formula & system & method & remark & areal density of contacts from the film's Al to the electrode's Al [per nm²] & shortest length of contacts from the film's Al to the electrode's Al [Å] & mean length of contacts from the film's Al to the electrode's Al [Å] & areal density of contacts from the film's Sc to the electrode's Al [per nm²] & shortest length of contacts from the film's Sc to the electrode's Al [Å] & mean length of contacts from the film's Sc to the electrode's Al [Å] \\
\hline
a shorted capacitor of wurtzite Al0.67Sc0.33N (0001) on Al(111) and under Ru(0001) & 8 cation planes thick, ordered alloy with zigzag chains of the rarer cation, fcc Al and hcp Ru strained to fit the film, abrupt single-domain model, polarized away from the top interface, at the interface that the polarization points toward & r2SCAN+rVV10 & not checked against measurements & 3.6 & 2.75 & 2.75 & 10.9 & 3.12 & 3.12 \\